Crystal & Case & Method & Remark & Result \\
\hline
amorphous phase of In-Ga-Zn-O with 5:1:6 cation stoichiometry & O atom (bonded to 2 In and 2 Zn; 2.57 Å from the defect) at interstitial H (charge +1; as a hydroxyl; nearest metals In at 2.6 Å, In at 2.6 Å, Zn at 2.7 Å, Zn at 2.7 Å and In at 3.0 Å) & r²SCAN & such values missed their lab check; a learned potential made the glass & quadrupole coupling C_Q of ¹⁷O 4.24 MHz; field-gradient asymmetry η 0.86 \\
amorphous In-Ga-Zn oxide (In:Ga:Zn = 2:3:1) & O atom (bonded to 1 In and 3 Ga; 3.94 Å from the defect) at interstitial H (charge -1; as a hydroxyl; nearest metals Ga at 2.3 Å, In at 2.7 Å, In at 2.8 Å, In at 3.1 Å and Ga at 3.2 Å) & HSE06 on r2SCAN geometries & such values missed their lab check; a learned potential made the glass; it may ionize in a larger cell; metals trap two of the electrons, and in HSE06 such forms are almost never as stable as charge +1 & quadrupole coupling C_Q of ¹⁷O 2.94 MHz \\
amorphous phase of In-Ga-Zn-O with 3:2:1 cation stoichiometry & O atom (bonded to 2 In and 1 Ga; to 2 In and 2 Ga without the defect; 3.64 Å from the defect) at interstitial H (charge -1; as a hydroxyl; nearest metals Ga at 2.5 Å, In at 2.7 Å, In at 2.9 Å, In at 2.9 Å and In at 3.0 Å) & LAK on r2SCAN geometries & such values missed their lab check; a learned potential made the glass; it may ionize in a larger cell; metals trap two of the electrons, and in HSE06 such forms are almost never as stable as charge +1; includes a lasting rearrangement of the glass & quadrupole coupling C_Q of ¹⁷O 5.30 MHz \\
amorphous phase of In-Ga-Zn-O with 4:1:1 cation stoichiometry & O atom (bonded to 1 In, 1 Ga and 2 Zn; 3.61 Å from the defect) at an O vacancy holding one H (charge -1; as H on metal; the missing O was bonded to 2 In, 1 Ga and 1 Zn; nearest metals In at 1.7 Å, Ga at 1.8 Å, Zn at 2.3 Å, In at 2.5 Å and Zn at 3.8 Å) & LAK on r2SCAN geometries & such values missed their lab check; a learned potential made the glass; metals trap two of the electrons, and in HSE06 such forms are almost never as stable as charge +1 & quadrupole coupling C_Q of ¹⁷O -2.91 MHz \\
amorphous phase of In-Ga-Zn-O with 5:1:3 cation stoichiometry & O atom (bonded to 1 In and 3 Zn; 3.36 Å from the defect) at interstitial H (charge -1; as H on metal; nearest metals Zn at 1.7 Å, Zn at 1.9 Å, In at 2.3 Å, Ga at 2.4 Å and Zn at 3.1 Å) & r²SCAN & such values missed their lab check; a learned potential made the glass; usually not the lowest form at this charge & quadrupole coupling C_Q of ¹⁷O 3.79 MHz; field-gradient asymmetry η 0.47 \\
amorphous Ga-Zn oxide (Ga:Zn = 1:2) & O atom (bonded to 1 Ga and 3 Zn; 3.04 Å from the defect) at interstitial H (charge +1; as a hydroxyl; nearest metals Ga at 2.4 Å, Zn at 2.5 Å, Zn at 2.6 Å, Zn at 2.8 Å and Ga at 2.9 Å) & LAK on r2SCAN geometries & such values missed their lab check; a learned potential made the glass; includes a lasting rearrangement of the glass; the sign means little, as η is near 1 & quadrupole coupling C_Q of ¹⁷O -2.20 MHz \\
a-GaZnO (Ga:Zn = 2:1) & O atom (bonded to 2 Ga and 1 Zn; 2.78 Å from the defect) at an O vacancy holding one H (charge +1; as H on metal; the missing O was bonded to 2 Ga and 1 Zn; nearest metals Ga at 1.7 Å, Zn at 2.0 Å, Ga at 2.5 Å, Zn at 2.9 Å and Ga at 3.1 Å) & r²SCAN & such values missed their lab check; a learned potential made the glass; includes a lasting rearrangement of the glass & quadrupole coupling C_Q of ¹⁷O 5.19 MHz; field-gradient asymmetry η 0.43 \\
amorphous In-Ga oxide (In:Ga = 2:1) & O atom (bonded to 4 In; 3.40 Å from the defect) at an O vacancy (charge +2; the missing O was bonded to 1 In and 2 Ga; nearest metals Ga at 2.6 Å, In at 2.7 Å, In at 2.9 Å, Ga at 2.9 Å and Ga at 3.5 Å) & HSE06 on r2SCAN geometries & such values missed their lab check; a learned potential made the glass; includes a lasting rearrangement of the glass & quadrupole coupling C_Q of ¹⁷O 3.07 MHz \\
amorphous phase of In-Ga-Zn-O with 1:3:6 cation stoichiometry & O atom (bonded to 2 In and 2 Zn; 2.93 Å from the defect) at an O vacancy (charge +2; the missing O was bonded to 3 In and 1 Zn; nearest metals Zn at 2.4 Å, In at 2.4 Å, In at 2.5 Å, In at 2.7 Å and In at 2.9 Å) & LAK on r2SCAN geometries & such values missed their lab check; a learned potential made the glass; includes a lasting rearrangement of the glass; the sign means little, as η is near 1 & quadrupole coupling C_Q of ¹⁷O -4.07 MHz \\
In$_{2}$O$_{3}$ (amorphous) & O atom (bonded to 4 In at 2.14 to 2.28 Å), undefected host, quenched structure no. 7 & LAK on r2SCAN geometries & such values missed their lab check; a learned potential made the glass & quadrupole coupling C_Q of ¹⁷O 1.80 MHz \\
amorphous phase of In-Ga-Zn-O with 1:1:4 cation stoichiometry & O atom (bonded to 1 In and 3 Zn; 3.65 Å from the defect) at interstitial H (charge -1; as a hydroxyl; nearest metals Zn at 2.5 Å, In at 2.6 Å, Zn at 2.9 Å, In at 2.9 Å and Zn at 3.4 Å) & r²SCAN & such values missed their lab check; a learned potential made the glass; metals trap two of the electrons, and in HSE06 such forms are almost never as stable as charge +1; includes a lasting rearrangement of the glass & quadrupole coupling C_Q of ¹⁷O 1.35 MHz; field-gradient asymmetry η 0.61 \\
amorphous phase of In-Ga-Zn-O with 1:2:1 cation stoichiometry & O atom (bonded to 3 In; 1.58 Å from the defect) at interstitial H (charge +1; as a hydroxyl; nearest metals Ga at 2.3 Å, Ga at 2.6 Å, In at 2.7 Å, Ga at 2.8 Å and In at 3.0 Å) & r²SCAN & such values missed their lab check; a learned potential made the glass; the sign means little, as η is near 1 & quadrupole coupling C_Q of ¹⁷O 2.46 MHz; field-gradient asymmetry η 0.99 \\
amorphous phase of In-Ga-Zn-O with 3:1:1 cation stoichiometry & O atom (bonded to 3 In at 2.02 to 2.08 Å), undefected host, quenched structure no. 5 & r2SCAN with semicore states & such values missed their lab check; a learned potential made the glass & quadrupole coupling C_Q of ¹⁷O 4.92 MHz \\
a-InGaO (In:Ga = 1:5) & O atom (bonded to 3 Ga at 1.88 to 1.94 Å), undefected host, quenched structure no. 5 & r2SCAN with semicore states & such values missed their lab check; a learned potential made the glass & quadrupole coupling C_Q of ¹⁷O 6.19 MHz \\
amorphous phase of In-Ga-Zn-O with 1:4:1 cation stoichiometry & O atom (bonded to 2 In and 1 Ga at 1.85 to 2.17 Å), undefected host, quenched structure no. 6 & r2SCAN with semicore states & such values missed their lab check; a learned potential made the glass & quadrupole coupling C_Q of ¹⁷O 5.07 MHz \\
amorphous Ga-Zn oxide (Ga:Zn = 5:1) & O atom (bonded to 2 Ga; to 2 Ga and 1 Zn without the defect; 1.47 Å from the defect) at interstitial H (charge +1; as a hydroxyl; nearest metals Ga at 2.3 Å, Zn at 2.3 Å, Ga at 2.7 Å, Ga at 3.0 Å and Ga at 3.6 Å) & r²SCAN & such values missed their lab check; a learned potential made the glass; the sign means little, as η is near 1 & quadrupole coupling C_Q of ¹⁷O -5.45 MHz; field-gradient asymmetry η 0.96 \\